First-principles data

1. Fe-Ni compound Fe₄Ni (Fmmm, no. 69), +2% biaxial strain in the (001) plane: PBEsol (remark: doubtful) ΔE vs. the undeformed cell 8.926 meV atom⁻¹
2. In₇PAs₃Sb₃ (Imm2, no. 44), -3% biaxial strain in the (001) plane, other dimensions held: PBE ΔE vs. the undeformed cell 19.06 meV atom⁻¹, average in-plane stress (tensile positive) -3.395 GPa
3. Li-Rh compound LiRh (P6̄m2, no. 187), -3% biaxial strain in the (0001) plane, other dimensions held: r2SCAN near-Fermi-level density of states (DOS, window half-width ≈ 0.2 eV) 0.633 states/eV per atom, Fermi velocity averaged over the Fermi surface 5.162 10⁵ m/s, ΔE vs. the undeformed cell 36.82 meV atom⁻¹, average in-plane stress (tensile positive) -15.57 GPa
4. EuPt2C2 (Fddd): PBE+U volume per atom 15.1 Å³/atom